Computed values

Q: What does rVV10+SOC give for monoclinic Cd3Sc3As3SeS2 in Cm?
A: The volume per atom is 28 Å^3/atom.

Task: estimate the DFT-r2SCAN result for tetragonal Cd4S2SeTe in I-4.
Answer: ρ_calc 5.253 g/cc, average nearest-neighbor distance 2.601 Å, lattice parameter along the a axis 6.115 Å, c-axis lattice parameter 12.18 Å and mean distance between the cadmium site and the 4 closest atoms 2.648 Å

Task: estimate the DFT-PBEsol result for tetragonal AgCuAl2S4 in I-4.
Answer: bulk modulus B 83 GPa

Task: estimate the DFT-PBEsol result for trigonal Y2ZrRh3 in P-3m1.
Answer: bulk resistivity at room temperature 21 μΩ·cm

Q: What does SevenNet-0 (machine-learned potential) give for Fe2BiSbO8 in Immm (+1.6% uniaxial strain along [100])?
A: The lowest zone-center optical phonon frequency (negative if imaginary) is 68.54 1/cm.

Task: estimate the DFT-r2SCAN result for tetragonal Ta5W in P4/mmm.
Answer: volume per atom 18 Å^3/atom

Q: What does rVV10 give for trigonal Hf2S2SeTe in P3m1?
A: The lowest zone-center optical phonon frequency (negative if imaginary) is 20.89 1/cm.

Q: What does DFT-r2SCAN give for hexagonal FeNi5 in P-62m?
A: The volume per atom is 11 Å^3/atom.

Task: estimate the DFT-PBEsol result for RhZn2Ga in P4/mmm.
Answer: D(E) averaged from about 0.2 eV below to about 0.2 eV above E_F 0.387 states/eV per atom, average electron speed at the Fermi level 7.785 10⁵ m/s, Voigt–Reuss–Hill shear modulus 52.88 GPa, VRH Young's modulus 142.3 GPa, second-order elastic constant C11 195.9 GPa and second-order elastic constant C12 140.9 GPa

Task: estimate the DFT-r2SCAN result for tetragonal In4AlPAs4 in I-4m2.
Answer: lowest zone-center optical phonon frequency (negative if imaginary) 47.37 1/cm, isotropic average of the lattice thermal conductivity tensor at 300 K 19.26 W m⁻¹ K⁻¹, 300 K lattice thermal conductivity (LTC) transverse to the c axis 22.13 W m⁻¹ K⁻¹ and isotopically pure lattice thermal conductivity κ_pure at 300 K, averaged over x, y and z 19.30 W m⁻¹ K⁻¹

Task: estimate the HISS result for monoclinic TiGeSi in C2/m (on the lattice of MoGeSi).
Answer: theoretical band-gap energy 0.0 eV

Task: estimate the WC result for LiLuSTe in P3m1.
Answer: lowest zone-center optical phonon frequency (negative if imaginary) 85.87 1/cm